Computed values

monoclinic HfO2 (P21/c), Nb on Hf's site next to interstitial F, charge -2, spin 1, about C1 symmetry, nucleus: Nb with 7 O at 2.07 to 2.33 Å, part of the defect and with the most spin | HSE06 (remark: not checked against measurements) | eQV_zz/h of the ⁹³Nb nucleus -60.4 MHz | EFG asymmetry parameter η 0.71